DFT results

When Y4Si3Ge3 (space group Cm) is calculated with r2SCAN, the density of electronic states g(E) within roughly 0.4 eV on either side of the Fermi level is 0.321 states/eV per atom and the mixing enthalpy with respect to Immm Y2Ge3 and Immm Y2Si3 is 0.732 meV/atom.

We ran HSE06 on Fr2RbNbTe4(100) (space group I-42m) (9.2 Å slab) (remark: doubtful: the cells may differ in a second way, such as a distortion that only some of them made, so their differences needn't come from the stated change) and found that its calculated band-gap energy is 1.93 eV.